Simulation summary

zirconium zinc nitride Zr3Zn3N (space group Fd-3m, no. 227), substitutional Au impurity at the Zn site (12-fold site), 1 out of 12; rev-vdW-DF2 (remark: doubtful: it includes the strain energy of another functional's geometry); substitution energy E_sub -0.51 eV
intermetallic Ti2Rh (space group I4/mmm, no. 139); vdW-DF-cx; DOS near EF (about ±0.4 eV) 0.643 states/eV per atom